| formula | symmetry | method | E_f [eV atom⁻¹] |
|---|---|---|---|
| ordered Hg0.5Cd0.5S | No. 8 | r2SCAN+rVV10 | -0.54 |